We ran HSE06 on r2SCAN geometries on a Ga atom (bonded to 4 O; to 5 O without the defect; 3.97 Å from the defect) at an O vacancy (charge +2; the missing O was bonded to 3 Ga; nearest metals Ga at 2.1 Å, Ga at 2.4 Å, Ga at 3.0 Å, Ga at 3.1 Å and Ga at 3.6 Å) in In-Ga-O in the amorphous phase (In:Ga at. ratio 1:5) (remark: such values missed their lab check; a learned potential made the glass; includes a lasting rearrangement of the glass) and found that its NQCC C_Q for Ga-71 is 27.5 MHz. When a Ga atom (bonded to 5 O; 3.89 Å from the defect) at an O vacancy with one H 3.9 Å away (charge -1; as H on metal; the missing O was bonded to 2 Ga and 2 Zn; the metals nearest to the vacant site are Ga at 1.4 Å, Ga at 1.7 Å, Ga at 2.1 Å, Ga at 3.0 Å and Ga at 3.6 Å) in Ga-Zn-O in the amorphous phase (Ga:Zn at. ratio 5:1) is calculated with r2SCAN meta-GGA (remark: such values missed their lab check; a learned potential made the glass; metals trap two of the electrons), the NQCC C_Q for Ga-71 is 13.6 MHz and the electric-field-gradient (EFG) asymmetry η is 0.74. When a Ga atom (neighbours O at 1.87, 1.87, 1.95, 1.98 and 2.20 Å; nearest metal Ga at 2.89 Å; 2.14 Å from the defect) at an O vacancy (charge +2; the missing O was bonded to 2 In and 2 Ga; nearest metals Ga at 2.0 Å, Ga at 2.1 Å, In at 2.4 Å, In at 2.5 Å and Ga at 3.2 Å) in In-Ga-O in the amorphous phase (In:Ga at. ratio 1:1) is calculated with r2SCAN meta-GGA (remark: such values missed their lab check; a learned potential made the glass), the NQCC C_Q for Ga-71 is -24.4 MHz and the electric-field-gradient (EFG) asymmetry η is 0.08. When a Ga atom (bonded to 4 O; 3.57 Å from the defect) at an O vacancy holding two H (charge +2; as one H on metal and a hydroxyl; the missing O was bonded to 2 Ga and 1 Zn; nearest metals Ga at 1.8 Å, Ga at 1.9 Å, Zn at 2.6 Å, Ga at 2.9 Å and Ga at 3.7 Å) in non-crystalline In–Ga–Zn oxide with [In]:[Ga]:[Zn] = 1:4:1 is calculated with r2SCAN meta-GGA (remark: such values missed their lab check; a learned potential made the glass), the NQCC C_Q for Ga-71 is 19.1 MHz and the electric-field-gradient (EFG) asymmetry η is 0.71. We ran LAK on r2SCAN geometries on a Ga atom (bonded to 4 O; 3.27 Å from the defect) at interstitial H (charge +1; as a hydroxyl; nearest metals Zn at 2.4 Å, Zn at 2.4 Å, Zn at 2.4 Å, Zn at 2.7 Å and Ga at 2.7 Å) in amorphous Ga-Zn oxide (Ga:Zn = 1:1) (remark: such values missed their lab check; a learned potential made the glass) and found that its NQCC C_Q for Ga-71 is 15.3 MHz. When a Ga atom (bonded to 4 O at 1.84 to 1.92 Å) in amorphous In-Ga-Zn oxide (In:Ga:Zn = 1:2:1) (defect-free, quenched sample 8) is calculated with r2SCAN meta-GGA (remark: such values missed their lab check; a learned potential made the glass), the NQCC C_Q for Ga-71 is 16.6 MHz and the electric-field-gradient (EFG) asymmetry η is 0.44. We ran LAK on r2SCAN geometries on a Ga atom (with a share of the trapped electrons; neighbours O at 1.85, 1.87 and 1.96 Å; nearest metal In at 2.70 Å; 1.87 Å from the defect) at an O vacancy holding one H (charge -1; as H on metal; the missing O was bonded to 3 In and 1 Ga; nearest metals In at 1.8 Å, Ga at 1.9 Å, In at 2.4 Å, In at 2.8 Å and In at 3.4 Å) in amorphous In-Ga-Zn oxide (In:Ga:Zn = 10:1:1) (remark: such values missed their lab check; a learned potential made the glass; it may ionize in a larger cell; metals trap two of the electrons, and in HSE06 such forms are almost never as stable as charge +1; the sign means little, as η is near 1) and found that its NQCC C_Q for Ga-71 is 17.8 MHz and its electric-field-gradient (EFG) asymmetry η is 0.94. When a Ga atom (bonded to 4 O; 2.70 Å from the defect) at an O vacancy holding one H (charge -1; as H on metal; the missing O was bonded to 3 Ga; nearest metals Ga at 1.2 Å, Ga at 1.8 Å, Ga at 2.8 Å, Ga at 2.9 Å and Zn at 3.5 Å) in Ga-Zn-O in the amorphous phase (Ga:Zn at. ratio 2:1) is calculated with r2SCAN meta-GGA (remark: such values missed their lab check; a learned potential made the glass; metals trap two of the electrons; the sign means little, as η is near 1), the NQCC C_Q for Ga-71 is -14.3 MHz and the electric-field-gradient (EFG) asymmetry η is 0.99. When a Ga atom (bonded to 5 O at 1.87 to 2.14 Å) in In-Ga-O in the amorphous phase (In:Ga at. ratio 2:1) (quenched, defect-free, sample ID 8) is calculated with r2SCAN meta-GGA (remark: such values missed their lab check; a learned potential made the glass), the NQCC C_Q for Ga-71 is 15.4 MHz and the electric-field-gradient (EFG) asymmetry η is 0.55. When a Ga atom (bonded to 4 O at 1.82 to 1.86 Å) (the lower in coupling of 2 such) in amorphous-phase Ga2O3 (quenched, defect-free, sample ID 6) is calculated with r2SCAN meta-GGA (remark: such values missed their lab check; a learned potential made the glass), the NQCC C_Q for Ga-71 is -11.7 MHz and the electric-field-gradient (EFG) asymmetry η is 0.39. When a Ga atom (bonded to 5 O; to 4 O without the defect; 3.67 Å from the defect) at interstitial H (charge -1; as H on metal; nearest metals Zn at 1.6 Å, Ga at 1.7 Å, Ga at 3.2 Å, Ga at 3.5 Å and Zn at 3.6 Å) in non-crystalline In–Ga–Zn oxide with [In]:[Ga]:[Zn] = 2:3:1 is calculated with r2SCAN meta-GGA (remark: such values missed their lab check; a learned potential made the glass; usually not the lowest form at this charge), the NQCC C_Q for Ga-71 is -10.5 MHz and the electric-field-gradient (EFG) asymmetry η is 0.75. We ran HSE06 on r2SCAN geometries on a Ga atom (with a share of the trapped electrons; neighbours O at 1.90, 1.93, 2.16 and 2.19 Å; nearest metal Zn at 2.78 Å; 1.78 Å from the defect) at an O vacancy with one H 2.4 Å away (charge -1; as H on metal; the missing O was bonded to 1 Ga and 3 Zn; the metals nearest to the vacant site are Zn at 1.6 Å, Ga at 1.8 Å, Zn at 2.0 Å, Zn at 2.5 Å and Zn at 3.5 Å) in Ga-Zn-O in the amorphous phase (Ga:Zn at. ratio 1:2) (remark: such values missed their lab check; a learned potential made the glass; metals trap two of the electrons, and in HSE06 such forms are almost never as stable as charge +1) and found that its NQCC C_Q for Ga-71 is 17.2 MHz and its electric-field-gradient (EFG) asymmetry η is 0.73. When a Ga atom (bonded to 5 O; 3.96 Å from the defect) at interstitial H (charge -1; as a hydroxyl; nearest metals Ga at 2.5 Å, In at 2.7 Å, Ga at 2.8 Å, Ga at 3.0 Å and In at 3.1 Å) in In-Ga-O in the amorphous phase (In:Ga at. ratio 1:2) is calculated with r2SCAN meta-GGA (remark: such values missed their lab check; a learned potential made the glass; metals trap two of the electrons, and in HSE06 such forms are almost never as stable as charge +1), the NQCC C_Q for Ga-71 is -32.8 MHz and the electric-field-gradient (EFG) asymmetry η is 0.19. When a Ga atom (bonded to 5 O; to 4 O without the defect; 3.21 Å from the defect) at an O vacancy (charge +2; the missing O was bonded to 1 In and 2 Ga; nearest metals Ga at 2.0 Å, In at 2.6 Å, Zn at 2.8 Å, Ga at 2.8 Å and Ga at 3.2 Å) in InGaZnO4 in a low-density amorphous state at 5.24 g/cm³ is calculated with r2SCAN meta-GGA (remark: such values missed their lab check; a learned potential made the glass; includes a lasting rearrangement of the glass), the NQCC C_Q for Ga-71 is -13.8 MHz and the electric-field-gradient (EFG) asymmetry η is 0.31. When a Ga atom (bonded to 4 O; 3.28 Å from the defect) at an O vacancy (charge 0; the missing O was bonded to 4 In; nearest metals In at 1.7 Å, In at 2.1 Å, In at 2.1 Å, In at 2.3 Å and Ga at 3.3 Å) in non-crystalline In–Ga–Zn oxide with [In]:[Ga]:[Zn] = 3:2:1 is calculated with HSE06 on r2SCAN geometries (remark: such values missed their lab check; a learned potential made the glass), the NQCC C_Q for Ga-71 is -18.3 MHz. When a Ga atom (bonded to 4 O at 1.80 to 1.89 Å) (the lower in coupling of 2 such) in Ga-Zn-O in the amorphous phase (Ga:Zn at. ratio 1:5) (quenched, defect-free, sample ID 3) is calculated with HSE06 on r2SCAN geometries (remark: such values missed their lab check; a learned potential made the glass), the NQCC C_Q for Ga-71 is -15.3 MHz.